Formula, Symmetry, Theory, Remark, Magnetic moment per atom [Bohr magnetons per atom]
NbNi4Pb, "P4/nmm, #129", r²SCAN, -, 0.00
Ga6SbIO14F2, "C2/m, #12", r²SCAN, -, 0.00
Na3VSe4, "Pnma, #62", r²SCAN+rVV10, -, 0.00
Y2AlSi, "P21/m, #11", r²SCAN, -, 0.00
wolframite-type magnesium molybdate, -, r²SCAN, -, 0.00
YCuMg3S5, "Pnnm, #58", r²SCAN, -, 0.00
KTi2As2O, "P4/mmm, #123", r²SCAN, the magnetic order is undecided, 0.11
OsNb3Mo2Te8, P1, r²SCAN+rVV10, -, 0.00
TlAuS2, "P42/m, #84", HSE06+D3, -, 0.00
PdSb32O47, "P1, #1", r²SCANh, -, 0.00
ZrTa2B4As2, Immm, r²SCAN, -, 0.00
EuZrSi2O7, C2, r²SCAN, the magnetic order is undecided, 0.64
Zr2Co5AlB2, P4/mbm, r²SCAN, -, 0.16
Hf2TaO2N, "Amm2, #38", r²SCAN, -, 0.00
SmNi4Sn2, "I4/mcm, #140", r²SCAN, 4f moments left out, 0.00
NpCoC, P42/mmc, r²SCAN, -, 0.00